α-quartz SiO2 in P3221, Ag on Si's site, charge +1, spin 1, about C1 symmetry, nucleus: Ag with 4 O at 1.89 to 2.23 Å, part of the defect, 2.23 Å from the atom with the most spin
functional: r2SCAN on HSE06 geometries
remark: transition-metal guests' couplings missed their lab check; a lower, rearranged state exists; may be spin-contaminated; the orbital term is left out, and may be large
axial ¹⁰⁷Ag hyperfine coupling b (A∥ = a + 2b): 4.61 MHz